When ZrVPd6 (space group P4/mmm) is calculated with r²SCAN, the mean Bader charge (Zr) is 1.81 e, the mean Bader charge (V) is 1.25 e and the mean Bader charge (Pd) is -0.51 e.

When CuAu8Ge2 (space group C2/m) is calculated with r²SCAN, the mean Bader charge (Cu) is 0.37 e, the mean Bader charge (Au) is -0.17 e and the mean Bader charge (Ge) is 0.50 e.

When Ti5Zn2Ga5 (space group C2/m) is calculated with r²SCAN, the mean Bader charge (Ti) is 1.11 e, the mean Bader charge (Zn) is -0.53 e and the mean Bader charge (Ga) is -0.89 e.

We ran r²SCAN on Sc3Hf4ZrN8 (space group R-3m) and found that its mean Bader charge (Sc) is 1.76 e, its mean Bader charge (Hf) is 2.13 e, its mean Bader charge (Zr) is 1.99 e and its mean Bader charge (N) is -1.98 e.

When BaCuCm2O5 (space group P4/mbm) is calculated with r2SCAN+U, the mean Bader charge (Ba) is 1.54 e, the mean Bader charge (Cu) is 1.01 e, the mean Bader charge (Cm) is 2.05 e and the mean Bader charge (O) is -1.33 e.

When Ag3Sb (space group Pmmn) is calculated with r²SCAN, the mean Bader charge (Ag) is 0.03 e and the mean Bader charge (Sb) is -0.10 e.

When Rb3Na3MgI8 (space group R-3m) is calculated with r2SCAN+rVV10, the mean Bader charge (Rb) is 0.82 e, the mean Bader charge (Na) is 0.87 e, the mean Bader charge (Mg) is 1.68 e and the mean Bader charge (I) is -0.84 e.

We ran r²SCAN on Zr3Ir2PdZnGa2 (space group Amm2) and found that its mean Bader charge (Zr) is 1.70 e, its mean Bader charge (Ir) is -1.93 e, its mean Bader charge (Pd) is -1.15 e, its mean Bader charge (Zn) is -0.08 e and its mean Bader charge (Ga) is 0.00 e.

When InHfTe2 (space group R3m) is calculated with r2SCAN+rVV10, the mean Bader charge (In) is 0.40 e, the mean Bader charge (Hf) is 1.69 e and the mean Bader charge (Te) is -1.05 e.

When YScMg4 (space group Immm) is calculated with r²SCAN, the mean Bader charge (Y) is 0.71 e and the mean Bader charge (Sc) is 0.37 e.

We ran r²SCAN on RhSbO4 (space group I41md) and found that its mean Bader charge (Rh) is 1.49 e, its mean Bader charge (Sb) is 3.07 e and its mean Bader charge (O) is -1.14 e.

When FrRb3At4 (space group Cmmm) is calculated with r2SCAN+rVV10, the mean Bader charge (Fr) is 0.78 e, the mean Bader charge (Rb) is 0.81 e and the mean Bader charge (At) is -0.81 e.

When Sr3V(BO3)3 (space group R-3) is calculated with r2SCAN+U, the mean Bader charge (Sr) is 1.65 e, the mean Bader charge (V) is 2.01 e, the mean Bader charge (B) is 2.40 e and the mean Bader charge (O) is -1.57 e.

When Rb5O2F (space group Cmcm) is calculated with r2SCAN+rVV10, the mean Bader charge (Rb) is 0.77 e, the mean Bader charge (O) is -1.49 e and the mean Bader charge (F) is -0.89 e.

We ran r²SCAN on Mn2Au3Zn (space group Cmmm) and found that its mean Bader charge (Mn) is 0.99 e, its mean Bader charge (Au) is -0.85 e and its mean Bader charge (Zn) is 0.57 e.

When AgFe2Mo3O12 (space group P-1) is calculated with r2SCAN+U, the mean Bader charge (Ag) is 0.77 e, the mean Bader charge (Fe) is 1.82 e, the mean Bader charge (Mo) is 2.77 e and the mean Bader charge (O) is -1.06 e.

When Ni5Si2 (space group C2/c) is calculated with r²SCAN, the mean Bader charge (Ni) is -0.22 e and the mean Bader charge (Si) is 0.54 e.

We ran r²SCAN on KAgRe2O8 (space group C2/m) and found that its mean Bader charge (K) is 0.91 e, its mean Bader charge (Ag) is 0.81 e, its mean Bader charge (Re) is 2.90 e and its mean Bader charge (O) is -0.94 e.

When Ba2Sr2BiSbO (space group I4mm) is calculated with r2SCAN+rVV10, the mean Bader charge (Ba) is 1.31 e, the mean Bader charge (Sr) is 1.40 e, the mean Bader charge (Bi) is -1.92 e, the mean Bader charge (Sb) is -1.96 e and the mean Bader charge (O) is -1.53 e.

We ran r²SCAN on Sc3TaCo4 (space group Pmmm) and found that its mean Bader charge (Sc) is 1.45 e, its mean Bader charge (Ta) is 0.88 e and its mean Bader charge (Co) is -1.31 e.

We ran r²SCAN on YPd14Bi (space group P4/mmm) and found that its mean Bader charge (Y) is 1.73 e, its mean Bader charge (Pd) is -0.17 e and its mean Bader charge (Bi) is 0.70 e.

When Na3PaNp2N6 (space group C2/m) is calculated with r²SCAN, the mean Bader charge (Na) is 0.84 e, the mean Bader charge (Pa) is 2.48 e, the mean Bader charge (Np) is 2.20 e and the mean Bader charge (N) is -1.57 e.

We ran r²SCAN on NiPS (space group P21/c) and found that its mean Bader charge (Ni) is 0.48 e, its mean Bader charge (P) is 0.19 e and its mean Bader charge (S) is -0.67 e.

When CaRh2Sn (space group P4/mmm) is calculated with r²SCAN, the mean Bader charge (Ca) is 1.26 e, the mean Bader charge (Rh) is -0.79 e and the mean Bader charge (Sn) is 0.32 e.

When C10H10AgF6N4PS (space group P21212) is calculated with r2SCAN+rVV10, the mean Bader charge (F) is -0.83 e.

When Hf3Zn2Al4 (space group C2/m) is calculated with r²SCAN, the mean Bader charge (Hf) is 1.09 e, the mean Bader charge (Zn) is -1.45 e and the mean Bader charge (Al) is -0.09 e.

We ran r²SCAN on Zr2TiAl3 (space group P63/mmc) and found that its mean Bader charge (Zr) is 0.98 e, its mean Bader charge (Ti) is 0.62 e and its mean Bader charge (Al) is -0.86 e.

When ScPt2Zn (space group I4/mmm) is calculated with r²SCAN, the mean Bader charge (Sc) is 1.67 e, the mean Bader charge (Pt) is -1.03 e and the mean Bader charge (Zn) is 0.40 e.

When ZrRh4Zn2Sn (space group P4/mmm) is calculated with r²SCAN, the mean Bader charge (Zr) is 1.73 e, the mean Bader charge (Rh) is -0.79 e, the mean Bader charge (Zn) is 0.36 e and the mean Bader charge (Sn) is 0.73 e.

We ran r²SCAN on SrPbBr2F2 (space group P4mm) and found that its mean Bader charge (Sr) is 1.67 e, its mean Bader charge (Pb) is 1.45 e, its mean Bader charge (Br) is -0.72 e and its mean Bader charge (F) is -0.84 e.

When Cu3P8S6Cl3 (space group Pnma) is calculated with r²SCAN, the mean Bader charge (Cu) is 0.55 e, the mean Bader charge (P) is 0.49 e, the mean Bader charge (S) is -0.60 e and the mean Bader charge (Cl) is -0.64 e.

When ScRuAl (space group Imma) is calculated with r²SCAN, the mean Bader charge (Sc) is 1.49 e, the mean Bader charge (Ru) is -2.69 e and the mean Bader charge (Al) is 1.20 e.